PBEsol predicts that Ti$_2$RuHfN$_2$ [No. 6] has a frequency of the lowest Γ-point optical mode (negative values denote imaginary frequencies) of 63.54 cm⁻¹, an EPC constant λ of 0.761 and a 300 K electron mean free path of 2.413 nm. r2SCAN+D3(BJ) gives CO$_2$ [No. 62] (remark: doubtful) a frequency of the lowest Γ-point optical mode (negative values denote imaginary frequencies) of 44.61 cm⁻¹.